First-principles data

| compound | symmetry | system | theory | electronic density of states near the Fermi level (within about 0.2 eV) [states/eV per atom] |
|---|---|---|---|---|
| Mg5Bi | P-62m, No. 189 | (10-10) facet, 14.4 Å film | HSE06 | 0.410 |